Simulation summary

Ti6CN2 (P42/mnm, no. 136), dilute Ca dopant by r²SCAN -> heat of solution of Ca 3.15 eV, heat of solution of Ca at saturation 3.15 eV, change of volume by one atom of Ca 9.5 Å³
Al3GaN4 (Pm, no. 6) by a search for surface states (r²SCAN) (remark: may differ on a face or cut of like energy) -> calculated reach of empty surface states into the gap 0.89 eV, calculated reach of filled surface states into the gap 0.33 eV, calculated part of the gap that surface states fill 1.22 eV